Calculated properties

According to r2SCAN with HSE06's shift, glassy Ge10As15Se69S6 (remark: a learned potential made the glass; this method failed a lab check: Tauc gap, between like materials) has a calculated Tauc gap of 1.776 eV.
According to r2SCAN with HSE06's shift, amorphous Ge35Se38Te27 (remark: a learned potential made the glass; this method failed a lab check: Tauc gap, between like materials) has a calculated Tauc gap of 0.894 eV.
According to r2SCAN with HSE06's shift, glassy 56.1SiO2-25.9Al2O3-18B2O3 (mol%) (remark: a learned potential made the glass) has a calculated Tauc gap of 6.878 eV and a refractive index at 633 nm of 1.513.
At the r2SCAN with HSE06's shift level, glassy 75SiO2-19TiO2-6ZnO (mol%) (remark: a learned potential made the glass) shows a calculated Tauc gap of 4.918 eV and a refractive index at 633 nm of 1.609.
At the r2SCAN with HSE06's shift level, glassy 72SiO2-28ZnO (mol%) (remark: a learned potential made the glass) shows a calculated Tauc gap of 4.879 eV and a refractive index at 633 nm of 1.538.
At the r2SCAN with HSE06's shift level, glassy Ag23Si26Se51 (remark: a learned potential made the glass; this method failed a lab check: Tauc gap, between like materials) shows a calculated Tauc gap of 1.657 eV.
According to r2SCAN with HSE06's shift, amorphous Si-Zr-Ca-O-N (cation ratio Si:Zr:Ca = 73:20:7, N/(N+O) = 0.42) (remark: a learned potential made the glass) has a calculated Tauc gap of 3.971 eV and a refractive index at 633 nm of 1.906.
According to r2SCAN with HSE06's shift, glassy Ge47Sb21Te32 (remark: a learned potential made the glass; this method failed a lab check: Tauc gap, between like materials) has a calculated Tauc gap of 0.381 eV.
According to r2SCAN with HSE06's shift, glassy Ge28Si10Se62 (remark: a learned potential made the glass; this method failed a lab check: Tauc gap, between like materials) has a calculated Tauc gap of 1.572 eV.
According to r2SCAN with HSE06's shift, glassy Y0.67Hf0.26Zr0.07O0.764N0.6 (remark: a learned potential made the glass) has a calculated Tauc gap of 3.200 eV and a refractive index at 633 nm of 2.331.
According to r2SCAN with HSE06's shift, glassy Si0.57Al0.43O0.949N0.557 (remark: a learned potential made the glass) has a calculated Tauc gap of 5.314 eV and a refractive index at 633 nm of 1.765.
According to r2SCAN with HSE06's shift, glassy 47.3HfO2-42.9ZrO2-9.9Ta2O5 (mol%) (remark: a learned potential made the glass) has a calculated Tauc gap of 4.995 eV and a refractive index at 633 nm of 2.141.